Relaxed structures from a DFT study of Zn on Ga's site at the Sb core of the 90° Shockley partial in GaSb (F-43m)

They can include metastable forms and reference structures, such as a clean host or a free molecule. Learned potentials proposed many of the starting structures, and made any amorphous part.

The defect in the dipole's cell (Ga287Sb288Zn, charge +1), relaxed in r2SCAN:
576
Lattice="21.2393 -21.3152 0.0118 23.7565 21.3152 -0.032 0 0 17.3492" pbc="T T T"
Sb 22.113 -18.204 0.014
Ga 24.592 -17.307 0.013
Sb 16.967 -14.636 0.011
Sb 24.481 -14.65 0.009
Ga 19.474 -13.749 0.013
Ga 26.949 -13.717 0.003
Sb 11.882 -11.092 0.02
Sb 19.438 -11.085 0.009
Sb 26.916 -11.075 0
Ga 21.946 -10.205 0.005
Sb 29.427 -7.563 -0.005
Sb 21.98 -7.543 0.006
Ga 24.488 -6.656 0.002
Ga 31.919 -6.695 0.015
Ga 9.308 -6.62 0.017
Ga 16.98 -6.644 0
Sb 9.216 -3.951 0.018
Sb 24.609 -3.994 0.001
Sb 31.976 -4.049 0.022
Ga 4.15 -3.102 0.019
Ga 19.654 -3.107 0
Ga 27.119 -3.099 -0.005
Sb 20.01 -0.458 0
Ga 1.225 0.451 0.033
Sb 22.864 3.104 -0.004
Sb 38.338 3.066 0.014
Sb 15.524 3.231 0
Ga 25.392 4.006 -0.004
Ga 40.832 4.016 -0.01
Ga 18.003 4.054 -0.001
Sb 33.1 6.606 0.019
Sb 18.074 6.688 0.006
Sb 25.51 6.666 -0.002
Ga 28.034 7.543 0.004
Ga 35.627 7.527 -0.004
Ga 20.559 7.563 -0.003
Sb 13.124 10.182 -0.015
Sb 20.58 10.211 0.003
Sb 28.07 10.211 -0.001
Ga 15.61 11.049 0.027
Ga 23.068 11.107 -0.006
Ga 30.587 11.098 0.012
Sb 23.026 13.766 -0.008
Sb 30.559 13.771 -0.004
Ga 18.052 14.575 -0.015
Ga 25.52 14.656 -0.01
Sb 25.408 17.317 -0.017
Ga 20.395 18.182 -0.014
Sb 3.767 -0.444 0.098
Ga 8.596 0.434 0.08
Ga 33.104 3.912 0.096
Sb 15.578 13.686 0.071
Ga 34.475 -3.222 0.176
Ga 14.951 0.67 0.332
Sb 34.939 -0.656 0.72
Ga 12.661 0.661 1.337
Sb 37.602 -0.662 1.9
Sb 13.229 -3.857 2.006
Sb 11.878 3.151 2.026
Sb 30.625 -11.099 2.146
Ga 13.173 -6.549 2.096
Ga 15.856 -3.045 2.142
Sb 31.158 -0.514 2.124
Sb 23.729 -0.443 2.148
Ga 26.282 0.455 2.09
Ga 42.503 0.47 2.142
Ga 7.032 4.057 2.122
Ga 14.293 4.141 2.133
Ga 9.417 7.588 2.102
Ga 24.12 18.195 2.149
Sb 18.378 -18.193 2.179
Ga 20.868 -17.294 2.183
Sb 20.742 -14.64 2.178
Sb 28.185 -14.619 2.153
Ga 15.653 -13.785 2.179
Ga 23.235 -13.756 2.174
Sb 15.651 -11.098 2.171
Sb 23.193 -11.099 2.17
Ga 33.127 -10.284 2.161
Ga 10.624 -10.162 2.193
Ga 18.172 -10.203 2.18
Ga 25.683 -10.204 2.171
Sb 33.111 -7.659 2.165
Sb 25.71 -7.553 2.169
Sb 10.636 -7.462 2.181
Sb 18.211 -7.529 2.186
Ga 20.737 -6.656 2.176
Ga 28.204 -6.676 2.16
Sb 5.456 -3.966 2.196
Sb 20.865 -3.991 2.183
Sb 28.3 -4.024 2.16
Ga 37.986 -3.272 2.171
Ga 23.392 -3.094 2.167
Ga 30.784 -3.138 2.181
Ga 7.967 -3.023 2.229
Sb 16.41 -0.427 2.242
Ga 18.903 0.447 2.201
Ga 5.078 0.459 2.249
Sb 4.592 3.104 2.171
Sb 19.157 3.103 2.171
Sb 26.651 3.103 2.15
Ga 36.898 3.875 2.167
Ga 21.654 3.998 2.167
Ga 29.229 3.956 2.16
Sb 29.306 6.636 2.163
Sb 36.891 6.581 2.155
Sb 21.772 6.656 2.167
Sb 14.353 6.753 2.17
Ga 31.849 7.504 2.204
Ga 16.852 7.557 2.174
Ga 24.272 7.558 2.166
Sb 16.856 10.191 2.189
Sb 24.311 10.221 2.166
Sb 31.871 10.202 2.178
Ga 19.335 11.086 2.171
Ga 26.817 11.113 2.165
Sb 19.29 13.734 2.169
Sb 26.791 13.779 2.162
Ga 21.766 14.636 2.162
Ga 29.3 14.682 2.168
Sb 21.649 17.292 2.153
Sb 23.769 20.855 2.158
Ga 35.582 -6.793 2.277
Sb 34.315 2.98 2.281
Sb 35.535 -4.164 2.383
Sb 7.668 -0.359 2.413
Zn 33.551 0.469 2.64
Sb 12.67 -0.376 3.87
Ga 12.074 -2.974 4.226
Sb 41.211 -0.462 4.246
Ga 29.882 0.423 4.211
Ga 38.625 0.446 4.176
Ga 10.676 4.102 4.226
Sb 16.962 -14.651 4.342
Sb 24.474 -14.653 4.343
Ga 19.471 -13.761 4.344
Ga 26.954 -13.767 4.337
Sb 19.441 -11.098 4.342
Sb 26.902 -11.12 4.335
Ga 29.386 -10.252 4.32
Ga 14.391 -10.157 4.33
Ga 21.948 -10.215 4.339
Sb 21.985 -7.554 4.338
Sb 29.38 -7.62 4.328
Sb 14.411 -7.462 4.303
Ga 31.88 -6.839 4.332
Ga 24.487 -6.657 4.334
Sb 31.877 -4.226 4.323
Sb 24.609 -4 4.331
Ga 19.62 -3.085 4.348
Ga 27.114 -3.108 4.323
Sb 27.386 -0.455 4.299
Ga 1.243 0.46 4.329
Sb 30.461 3.045 4.349
Sb 15.444 3.102 4.278
Sb 22.879 3.104 4.332
Sb 38.305 3.096 4.309
Sb 8.203 3.225 4.324
Ga 17.931 3.983 4.333
Ga 25.408 4.001 4.32
Ga 40.826 4.001 4.306
Sb 18.042 6.638 4.342
Sb 10.654 6.733 4.257
Sb 25.525 6.668 4.327
Ga 20.533 7.53 4.333
Ga 35.628 7.51 4.332
Ga 13.13 7.596 4.337
Ga 28.05 7.557 4.325
Sb 13.118 10.219 4.341
Sb 20.566 10.185 4.334
Sb 28.094 10.233 4.328
Ga 23.054 11.091 4.334
Ga 30.616 11.144 4.337
Sb 23.014 13.75 4.331
Sb 30.623 13.835 4.329
Ga 18.052 14.596 4.347
Ga 25.507 14.641 4.327
Sb 25.386 17.3 4.32
Ga 20.403 18.203 4.315
Sb 22.121 -18.201 4.35
Ga 24.599 -17.303 4.351
Sb 11.882 -11.103 4.355
Ga 16.955 -6.607 4.352
Ga 9.39 -6.5 4.358
Sb 39.211 -4.072 4.361
Sb 17.047 -3.933 4.362
Sb 9.412 -3.787 4.359
Ga 4.118 -3.116 4.352
Sb 3.753 -0.456 4.352
Sb 19.991 -0.437 4.421
Ga 15.154 0.431 4.392
Ga 22.542 0.452 4.356
Ga 33.09 3.894 4.435
Sb 33.095 6.595 4.405
Ga 15.62 11.033 4.365
Sb 15.599 13.661 4.402
Ga 34.275 -3.246 4.563
Ga 8.784 0.658 4.681
Sb 33.774 -0.66 5.059
Ga 11.068 0.646 5.691
Sb 31.138 -0.677 6.259
Sb 37.651 -0.504 6.425
Ga 42.484 0.455 6.413
Sb 11.826 3.135 6.374
Ga 9.426 7.574 6.444
Sb 18.352 -18.204 6.511
Ga 20.849 -17.308 6.517
Sb 20.731 -14.65 6.517
Sb 28.183 -14.611 6.522
Ga 23.227 -13.768 6.515
Ga 15.695 -13.745 6.509
Sb 15.67 -11.072 6.495
Sb 23.183 -11.11 6.512
Sb 30.629 -11.104 6.487
Ga 33.117 -10.252 6.521
Ga 10.624 -10.168 6.523
Ga 18.189 -10.197 6.508
Ga 25.673 -10.22 6.502
Sb 25.693 -7.57 6.505
Sb 33.109 -7.626 6.526
Sb 10.635 -7.47 6.523
Sb 18.226 -7.532 6.503
Ga 20.749 -6.657 6.505
Ga 28.186 -6.712 6.499
Ga 13.168 -6.553 6.492
Sb 28.25 -4.07 6.501
Sb 5.43 -3.998 6.511
Sb 20.878 -3.997 6.502
Sb 13.217 -3.859 6.479
Ga 30.74 -3.275 6.476
Ga 37.955 -3.168 6.508
Ga 23.405 -3.101 6.502
Ga 7.929 -3.048 6.507
Sb 23.753 -0.452 6.514
Ga 26.263 0.473 6.489
Sb 4.591 3.118 6.51
Sb 19.133 3.091 6.506
Sb 26.631 3.117 6.499
Ga 14.311 4.003 6.464
Ga 21.645 3.985 6.496
Ga 29.189 3.993 6.481
Ga 37.031 3.98 6.522
Ga 7.043 4.069 6.52
Sb 21.766 6.648 6.501
Sb 14.333 6.653 6.486
Sb 29.29 6.662 6.503
Sb 36.945 6.652 6.499
Ga 16.822 7.523 6.51
Ga 24.27 7.543 6.495
Ga 31.824 7.546 6.538
Sb 16.845 10.166 6.531
Sb 24.308 10.207 6.499
Sb 31.862 10.228 6.516
Ga 19.33 11.056 6.503
Ga 26.814 11.094 6.497
Sb 19.299 13.703 6.499
Sb 26.78 13.76 6.494
Ga 21.765 14.642 6.496
Ga 29.286 14.654 6.492
Sb 21.653 17.303 6.487
Ga 24.127 18.206 6.488
Sb 23.794 20.87 6.464
Ga 35.598 -6.803 6.58
Sb 35.561 -4.176 6.646
Ga 15.811 -3.008 6.553
Sb 7.335 -0.431 6.613
Ga 18.678 0.45 6.58
Ga 4.855 0.457 6.556
Sb 34.519 3.047 6.631
Sb 16.075 -0.347 6.735
Ga 35.208 0.457 6.95
Sb 11.064 -0.411 8.204
Ga 30.143 0.441 8.534
Ga 38.895 0.429 8.542
Sb 14.443 -7.513 8.64
Ga 11.72 -3.006 8.553
Sb 27.552 -0.456 8.594
Sb 41.382 -0.468 8.623
Sb 30.479 3.086 8.633
Ga 10.691 4.084 8.559
Sb 10.646 6.712 8.611
Sb 22.114 -18.204 8.687
Ga 24.592 -17.307 8.687
Sb 16.966 -14.639 8.684
Sb 24.481 -14.649 8.683
Ga 19.474 -13.75 8.688
Ga 26.949 -13.717 8.678
Sb 11.88 -11.097 8.695
Sb 19.438 -11.086 8.684
Sb 26.916 -11.075 8.674
Ga 14.401 -10.194 8.668
Ga 21.946 -10.206 8.68
Ga 29.41 -10.209 8.656
Sb 29.426 -7.564 8.668
Sb 21.981 -7.543 8.681
Ga 24.488 -6.655 8.676
Ga 31.92 -6.702 8.689
Ga 9.308 -6.62 8.692
Ga 16.979 -6.645 8.675
Sb 31.967 -4.052 8.688
Sb 39.204 -4.102 8.652
Sb 9.216 -3.951 8.693
Sb 17.103 -3.982 8.669
Sb 24.61 -3.993 8.677
Ga 4.15 -3.102 8.693
Ga 19.654 -3.108 8.675
Ga 27.121 -3.098 8.667
Sb 20.011 -0.459 8.675
Ga 1.226 0.452 8.705
Ga 22.525 0.456 8.657
Sb 8.266 3.112 8.659
Sb 22.865 3.104 8.67
Sb 38.344 3.058 8.677
Sb 15.525 3.231 8.674
Ga 33.082 3.904 8.735
Ga 25.392 4.007 8.666
Ga 40.838 4.015 8.664
Ga 18.003 4.054 8.673
Sb 33.098 6.601 8.696
Sb 18.074 6.687 8.679
Sb 25.509 6.667 8.672
Ga 28.034 7.542 8.674
Ga 35.627 7.52 8.667
Ga 13.134 7.552 8.65
Ga 20.559 7.562 8.671
Sb 13.124 10.18 8.658
Sb 20.58 10.211 8.676
Sb 28.07 10.21 8.673
Ga 15.612 11.041 8.7
Ga 23.068 11.107 8.667
Ga 30.586 11.099 8.687
Sb 15.583 13.677 8.741
Sb 23.026 13.765 8.665
Sb 30.558 13.771 8.671
Ga 18.055 14.572 8.659
Ga 25.52 14.655 8.664
Sb 25.409 17.316 8.657
Ga 20.4 18.181 8.659
Sb 3.769 -0.444 8.771
Ga 8.595 0.434 8.754
Ga 34.469 -3.263 8.862
Ga 14.951 0.67 9.007
Sb 34.992 -0.685 9.384
Ga 12.66 0.661 10.011
Sb 37.633 -0.663 10.595
Sb 13.228 -3.858 10.68
Sb 11.878 3.151 10.701
Sb 28.185 -14.62 10.828
Ga 23.237 -13.754 10.848
Sb 15.647 -11.106 10.846
Sb 23.195 -11.097 10.845
Sb 30.625 -11.1 10.82
Ga 33.127 -10.288 10.835
Ga 25.685 -10.202 10.846
Sb 33.113 -7.663 10.839
Sb 25.713 -7.55 10.844
Ga 28.208 -6.673 10.835
Ga 13.172 -6.55 10.77
Sb 28.303 -4.017 10.836
Ga 38.003 -3.279 10.845
Ga 23.392 -3.094 10.842
Ga 15.855 -3.045 10.817
Sb 31.104 -0.501 10.794
Sb 23.73 -0.443 10.824
Ga 26.283 0.457 10.764
Ga 42.511 0.471 10.811
Sb 4.592 3.104 10.846
Sb 19.157 3.104 10.845
Sb 26.645 3.105 10.825
Ga 36.929 3.853 10.841
Ga 21.655 3.998 10.841
Ga 29.22 3.961 10.833
Ga 7.031 4.056 10.797
Ga 14.293 4.141 10.807
Sb 29.302 6.639 10.837
Sb 36.881 6.566 10.83
Sb 21.772 6.656 10.841
Sb 14.354 6.753 10.845
Ga 9.417 7.586 10.776
Ga 16.853 7.554 10.849
Ga 24.271 7.559 10.84
Sb 24.31 10.221 10.84
Ga 19.336 11.083 10.845
Ga 26.817 11.112 10.84
Sb 19.292 13.732 10.843
Sb 26.791 13.778 10.836
Ga 21.768 14.634 10.836
Ga 29.299 14.682 10.842
Sb 21.652 17.289 10.826
Ga 24.122 18.194 10.823
Sb 23.774 20.854 10.831
Sb 18.382 -18.193 10.853
Ga 20.872 -17.293 10.857
Sb 20.744 -14.639 10.852
Ga 15.65 -13.797 10.854
Ga 10.623 -10.164 10.868
Ga 18.169 -10.208 10.854
Sb 10.635 -7.464 10.855
Sb 18.209 -7.533 10.86
Ga 35.589 -6.818 10.95
Ga 20.736 -6.658 10.851
Sb 5.455 -3.965 10.87
Sb 20.864 -3.992 10.858
Ga 30.8 -3.158 10.861
Ga 7.966 -3.023 10.903
Sb 16.409 -0.428 10.916
Ga 18.902 0.447 10.875
Ga 5.078 0.459 10.923
Ga 31.846 7.502 10.879
Sb 16.857 10.188 10.863
Sb 31.87 10.2 10.854
Sb 34.285 3.006 10.966
Sb 35.557 -4.188 11.052
Sb 7.668 -0.359 11.088
Ga 33.55 0.437 11.296
Sb 12.669 -0.376 12.544
Ga 12.073 -2.974 12.9
Sb 41.231 -0.465 12.919
Ga 29.88 0.44 12.922
Ga 38.657 0.45 12.873
Ga 10.676 4.101 12.9
Sb 10.654 6.732 12.931
Sb 22.121 -18.201 13.025
Ga 24.599 -17.303 13.026
Sb 16.964 -14.65 13.018
Sb 24.474 -14.653 13.018
Ga 19.473 -13.76 13.018
Ga 26.955 -13.767 13.012
Sb 11.881 -11.108 13.029
Sb 19.442 -11.097 13.016
Sb 26.902 -11.12 13.01
Ga 29.386 -10.253 12.995
Ga 14.39 -10.16 13.004
Ga 21.949 -10.214 13.014
Sb 21.986 -7.553 13.013
Sb 29.38 -7.621 13.004
Sb 14.409 -7.464 12.977
Ga 31.881 -6.849 13.008
Ga 24.488 -6.656 13.01
Ga 16.954 -6.608 13.026
Ga 9.389 -6.5 13.032
Sb 31.878 -4.233 13.008
Sb 39.217 -4.076 13.039
Sb 24.61 -3.999 13.006
Sb 17.046 -3.934 13.036
Sb 9.411 -3.787 13.033
Ga 4.118 -3.116 13.027
Ga 19.618 -3.085 13.022
Ga 27.116 -3.108 13.003
Sb 3.754 -0.456 13.027
Sb 27.387 -0.453 12.975
Ga 1.245 0.461 13.003
Ga 22.539 0.453 13.03
Sb 15.444 3.102 12.953
Sb 22.878 3.104 13.007
Sb 30.443 3.058 13.033
Sb 38.316 3.094 12.995
Sb 8.202 3.225 12.998
Ga 17.931 3.983 13.008
Ga 25.407 4.003 12.998
Ga 40.835 4.004 12.982
Sb 18.042 6.638 13.018
Sb 25.524 6.67 13.003
Ga 20.533 7.529 13.008
Ga 35.627 7.504 13.011
Ga 13.13 7.595 13.012
Ga 28.049 7.556 13.003
Sb 13.118 10.218 13.016
Sb 20.566 10.184 13.009
Sb 28.094 10.233 13.004
Ga 15.623 11.026 13.04
Ga 23.054 11.09 13.009
Ga 30.615 11.145 13.011
Sb 23.014 13.75 13.006
Sb 30.622 13.835 13.003
Ga 18.056 14.592 13.022
Ga 25.507 14.64 13.002
Sb 25.386 17.3 12.995
Ga 20.409 18.198 12.99
Sb 19.988 -0.437 13.095
Ga 15.153 0.431 13.066
Sb 33.092 6.59 13.081
Sb 15.604 13.653 13.08
Ga 34.289 -3.291 13.219
Ga 33.067 3.891 13.151
Ga 8.783 0.657 13.356
Sb 33.801 -0.697 13.749
Ga 11.067 0.646 14.365
Sb 31.149 -0.67 14.951
Sb 11.826 3.135 15.049
Sb 37.667 -0.505 15.099
Ga 42.49 0.456 15.094
Ga 14.311 4.003 15.138
Ga 9.426 7.574 15.119
Sb 23.798 20.869 15.139
Sb 18.353 -18.204 15.19
Ga 20.85 -17.307 15.192
Sb 20.732 -14.649 15.192
Sb 28.183 -14.611 15.197
Ga 23.228 -13.767 15.189
Ga 15.695 -13.745 15.186
Sb 15.67 -11.072 15.17
Sb 23.184 -11.109 15.186
Sb 30.629 -11.104 15.162
Ga 33.118 -10.253 15.196
Ga 10.624 -10.167 15.197
Ga 18.189 -10.197 15.182
Ga 25.674 -10.219 15.177
Sb 25.694 -7.569 15.18
Sb 33.108 -7.628 15.204
Sb 10.635 -7.47 15.196
Sb 18.226 -7.532 15.177
Ga 20.749 -6.657 15.179
Ga 28.189 -6.71 15.176
Ga 13.168 -6.553 15.166
Sb 28.255 -4.067 15.179
Sb 5.43 -3.998 15.186
Sb 20.877 -3.997 15.175
Sb 13.217 -3.859 15.153
Ga 30.748 -3.273 15.163
Ga 37.958 -3.168 15.183
Ga 23.403 -3.101 15.176
Ga 7.928 -3.048 15.182
Ga 15.81 -3.008 15.227
Sb 23.75 -0.452 15.186
Ga 4.854 0.457 15.232
Ga 26.259 0.474 15.167
Sb 4.59 3.118 15.185
Sb 19.133 3.092 15.181
Sb 26.629 3.118 15.177
Ga 21.645 3.985 15.171
Ga 29.186 3.994 15.182
Ga 37.03 3.979 15.203
Ga 7.043 4.068 15.195
Sb 21.766 6.648 15.177
Sb 14.333 6.653 15.161
Sb 29.289 6.663 15.181
Sb 36.945 6.652 15.178
Ga 16.822 7.523 15.186
Ga 24.27 7.544 15.172
Ga 31.824 7.546 15.217
Sb 16.845 10.166 15.209
Sb 24.308 10.207 15.175
Sb 31.862 10.228 15.188
Ga 19.33 11.055 15.178
Ga 26.814 11.094 15.173
Sb 19.3 13.702 15.177
Sb 26.78 13.76 15.169
Ga 21.765 14.642 15.172
Ga 29.286 14.654 15.167
Sb 21.653 17.302 15.166
Ga 24.127 18.205 15.164
Ga 35.598 -6.806 15.252
Sb 35.565 -4.179 15.324
Sb 7.334 -0.431 15.289
Ga 18.676 0.45 15.254
Sb 34.518 3.043 15.317
Sb 16.074 -0.347 15.409
Ga 35.238 0.459 15.647
Sb 11.064 -0.411 16.879
Ga 11.72 -3.006 17.227
Ga 38.895 0.437 17.226
Ga 10.691 4.084 17.233
Ga 14.402 -10.19 17.343
Ga 29.41 -10.208 17.33
Sb 14.443 -7.51 17.313
Sb 39.198 -4.1 17.333
Sb 17.104 -3.981 17.343
Sb 27.549 -0.458 17.265
Sb 41.38 -0.466 17.299
Ga 30.14 0.43 17.261
Ga 22.524 0.456 17.331
Sb 8.266 3.112 17.334
Sb 30.495 3.078 17.317
Sb 10.646 6.713 17.286
Ga 13.134 7.553 17.325
